Computed values

With r2SCAN, we obtain for GdAgOSe (space group P4bm) a Bader partial charge averaged over Ag sites of 0.25 e, a Bader partial charge averaged over Gd sites of 2.08 e, a Bader partial charge averaged over O sites of -1.36 e and a Bader partial charge averaged over Se sites of -0.97 e.
With r2SCAN, we obtain for the Sc-Mg-Al compound Sc6MgAl2 (space group P42/mnm) a Bader partial charge averaged over Sc sites of 0.87 e, a Bader partial charge averaged over Mg sites of -0.03 e and a Bader partial charge averaged over Al sites of -2.43 e.
With r2SCAN, we obtain for the sodium platinum oxide Na4PtO4 (space group C2/m) a Bader partial charge averaged over Na sites of 0.86 e, a Bader partial charge averaged over Pt sites of 1.12 e and a Bader partial charge averaged over O sites of -1.14 e.
Calculations on CsMgPO4·6H2O (space group F-43m) with r2SCAN yield a Bader partial charge averaged over Cs sites of 0.92 e, a Bader partial charge averaged over Mg sites of 1.79 e, a Bader partial charge averaged over H sites of 0.65 e, a Bader partial charge averaged over P sites of 3.86 e and a Bader partial charge averaged over O sites of -1.43 e.
With r²SCAN+U+rVV10, we obtain for the potassium magnesium cobalt chloride KMgCoCl5 (space group C2/c) a Bader partial charge averaged over K sites of 0.87 e, a Bader partial charge averaged over Mg sites of 1.74 e, a Bader partial charge averaged over Co sites of 1.24 e and a Bader partial charge averaged over Cl sites of -0.77 e.
Calculations on the calcium zinc phosphide Ca3Zn2P4 (space group C2/m) with r2SCAN yield a Bader partial charge averaged over Ca sites of 1.44 e, a Bader partial charge averaged over Zn sites of 0.50 e and a Bader partial charge averaged over P sites of -1.33 e.
With r2SCAN, we obtain for the Sr-Pd-Pt-Ga compound Sr3Pd2Pt2Ga4 (space group P-3m1) a Bader partial charge averaged over Sr sites of 1.40 e, a Bader partial charge averaged over Pd sites of -1.01 e, a Bader partial charge averaged over Pt sites of -1.53 e and a Bader partial charge averaged over Ga sites of 0.22 e.
Calculations on KAlF4 (space group P4/mmm) with r2SCAN yield a Bader partial charge averaged over K sites of 0.92 e, a Bader partial charge averaged over Al sites of 2.65 e and a Bader partial charge averaged over F sites of -0.89 e.
With r2SCAN, we obtain for the erbium cobalt boride ErCo2B2 (space group I4/mmm) a Bader partial charge averaged over Er sites of 1.70 e, a Bader partial charge averaged over Co sites of -0.22 e and a Bader partial charge averaged over B sites of -0.62 e.
Calculations on the Ca-Ir-Ga compound Ca4IrGa12 (space group Im-3m) with r2SCAN yield a Bader partial charge averaged over Ca sites of 1.30 e, a Bader partial charge averaged over Ir sites of -1.36 e and a Bader partial charge averaged over Ga sites of -0.32 e.
With r2SCAN, we obtain for Zr5O2N5 (space group C2/m) a Bader partial charge averaged over Zr sites of 2.33 e, a Bader partial charge averaged over O sites of -1.40 e and a Bader partial charge averaged over N sites of -1.77 e.
Calculations on the neptunium cobalt carbide NpCoC2 (space group Amm2) with r2SCAN yield a Bader partial charge averaged over Np sites of 1.72 e, a Bader partial charge averaged over Co sites of 0.19 e and a Bader partial charge averaged over C sites of -0.95 e.
With r2SCAN, we obtain for the barium platinum gold germanide Ba2Pt4AuGe3 (space group P-4m2) a Bader partial charge averaged over Ba sites of 1.34 e, a Bader partial charge averaged over Pt sites of -0.83 e, a Bader partial charge averaged over Au sites of -0.36 e and a Bader partial charge averaged over Ge sites of 0.34 e.
With r²SCAN+U, we obtain for RaMn2Cm2O7 (space group I4/mmm) a Bader partial charge averaged over Ra sites of 1.60 e, a Bader partial charge averaged over Mn sites of 1.77 e, a Bader partial charge averaged over Cm sites of 2.09 e and a Bader partial charge averaged over O sites of -1.33 e.
Calculations on CuAlP2S6 (space group R3) with r²SCAN+rVV10 yield a Bader partial charge averaged over Cu sites of 0.55 e, a Bader partial charge averaged over Al sites of 2.32 e, a Bader partial charge averaged over P sites of 1.19 e and a Bader partial charge averaged over S sites of -0.87 e.
With r²SCAN+U, we obtain for Ba3Er2Cu2PtO10 (space group C2/m) a Bader partial charge averaged over Ba sites of 1.58 e, a Bader partial charge averaged over Er sites of 2.16 e, a Bader partial charge averaged over Cu sites of 1.05 e, a Bader partial charge averaged over Pt sites of 1.45 e and a Bader partial charge averaged over O sites of -1.26 e.
Calculations on the Cr-Mn-Ni compound CrMnNi14 (space group P4/mmm) with r2SCAN yield a Bader partial charge averaged over Cr sites of 0.81 e, a Bader partial charge averaged over Mn sites of 0.70 e and a Bader partial charge averaged over Ni sites of -0.11 e.
With r²SCAN+U, we obtain for AcCoRhO6 (space group P312) a Bader partial charge averaged over Co sites of 1.59 e, a Bader partial charge averaged over Rh sites of 1.93 e, a Bader partial charge averaged over Ac sites of 2.42 e and a Bader partial charge averaged over O sites of -0.99 e.
Calculations on the Mg-Ni-Zn compound Mg4NiZn (space group I4/mcm) with r2SCAN yield a Bader partial charge averaged over Mg sites of 1.30 e, a Bader partial charge averaged over Ni sites of -3.21 e and a Bader partial charge averaged over Zn sites of -2.00 e.
With r²SCAN+U+rVV10, we obtain for W2NI8 (space group P-1) a Bader partial charge averaged over W sites of 1.67 e, a Bader partial charge averaged over N sites of -1.09 e and a Bader partial charge averaged over I sites of -0.28 e.
With r²SCAN+U, we obtain for V6O7F5 (space group C2) a Bader partial charge averaged over V sites of 2.04 e, a Bader partial charge averaged over O sites of -1.20 e and a Bader partial charge averaged over F sites of -0.78 e.
With r2SCAN, we obtain for BaPd5Si3 (space group Cmcm) a Bader partial charge averaged over Ba sites of 1.32 e, a Bader partial charge averaged over Pd sites of -0.56 e and a Bader partial charge averaged over Si sites of 0.50 e.
Calculations on Ca4TbO(BO3)3 (space group Cm) with r2SCAN yield a Bader partial charge averaged over Ca sites of 1.61 e, a Bader partial charge averaged over Tb sites of 2.23 e, a Bader partial charge averaged over B sites of 2.40 e and a Bader partial charge averaged over O sites of -1.59 e.
With r2SCAN, we obtain for the Sr-Pt-Zn-Al compound Sr2PtZn3Al4 (space group P-4m2) a Bader partial charge averaged over Sr sites of 1.35 e, a Bader partial charge averaged over Pt sites of -2.48 e, a Bader partial charge averaged over Zn sites of -1.16 e and a Bader partial charge averaged over Al sites of 0.81 e.
Calculations on C8H6N2S3 (space group P21/c) with r²SCAN+rVV10 yield a Bader partial charge averaged over C sites of 0.07 e, a Bader partial charge averaged over H sites of 0.27 e, a Bader partial charge averaged over N sites of -1.32 e and a Bader partial charge averaged over S sites of 0.15 e.
With r2SCAN, we obtain for CaBeZr2N4 (space group Cmcm) a Bader partial charge averaged over Ca sites of 1.52 e, a Bader partial charge averaged over Be sites of 1.70 e, a Bader partial charge averaged over Zr sites of 2.34 e and a Bader partial charge averaged over N sites of -1.97 e.
With r2SCAN, we obtain for Ba2Au4Ge3Bi (space group P-4m2) a Bader partial charge averaged over Ba sites of 1.34 e, a Bader partial charge averaged over Au sites of -0.76 e, a Bader partial charge averaged over Ge sites of 0.07 e and a Bader partial charge averaged over Bi sites of 0.16 e.
With r2SCAN, we obtain for the Ba-Sr-Ca compound Ba5Sr2Ca5 (space group C2/m) a Bader partial charge averaged over Ba sites of 0.40 e, a Bader partial charge averaged over Sr sites of 0.59 e and a Bader partial charge averaged over Ca sites of -0.64 e.
With r2SCAN, we obtain for the Ba-Sr-Ca compound Ba2Sr3Ca4 (space group C2/m) a Bader partial charge averaged over Ba sites of 0.52 e, a Bader partial charge averaged over Sr sites of 0.48 e and a Bader partial charge averaged over Ca sites of -0.62 e.
Calculations on YCuGa (space group C2/m) with r2SCAN yield a Bader partial charge averaged over Y sites of 1.65 e, a Bader partial charge averaged over Cu sites of -0.85 e and a Bader partial charge averaged over Ga sites of -0.80 e.
With r2SCAN, we obtain for the strontium palladium zirconium oxide Sr2PdZrO6 (space group P21/c) a Bader partial charge averaged over Sr sites of 1.63 e, a Bader partial charge averaged over Pd sites of 1.55 e, a Bader partial charge averaged over Zr sites of 2.60 e and a Bader partial charge averaged over O sites of -1.23 e.
With r2SCAN, we obtain for the rubidium barium zinc fluoride RbBaZnF6 (space group Imma) a Bader partial charge averaged over Rb sites of 0.93 e, a Bader partial charge averaged over Ba sites of 1.73 e, a Bader partial charge averaged over Zn sites of 1.72 e and a Bader partial charge averaged over F sites of -0.73 e.